First-principles data

DD-PBE0 on HSE06 geometries predicts that N on O's site next to Ti on Hf's site in HfO2 in Pca21 (charge 0, spin 1/2, on the O site with 3 Hf at a mean 2.10 Å, about C1 symmetry, nucleus: O with 3 Hf at 2.11 to 2.21 Å and 1 Ti at 2.28 Å, 2.68 Å from the atom with the most spin) (remark: this charge is never the stable one; the electron may be partly the host's own) has an isotropic ¹⁷O hyperfine coupling a of -18.2 MHz, an axial ¹⁷O hyperfine coupling b (A∥ = a + 2b) of -6.22 MHz, a quadrupole coupling eQVzz/h of ¹⁷O of -2.11 MHz and a net spin on the atom (in its Voronoi cell) of 0.038 electrons.
PBEsol on HSE06 geometries predicts that a complex of Y incorporated on the Al sublattice and Zn incorporated on the Al sublattice (Y_Al–Zn_Al) in α-Al2O3 in R-3c (charge +1, spin 1, about C1 symmetry, nucleus: O with 3 Al at 1.89 to 1.96 Å, 2.79 Å from the atom with the most spin) has an isotropic ¹⁷O hyperfine coupling a of -15.1 MHz, an axial ¹⁷O hyperfine coupling b (A∥ = a + 2b) of -41.2 MHz, a quadrupole coupling eQVzz/h of ¹⁷O of -7.31 MHz and a net spin on the atom (in its Voronoi cell) of 0.527 electrons.